At the DFT-PBEsol level, Pt5Ag3 (space group Cmmm) shows a bulk modulus of 214 GPa.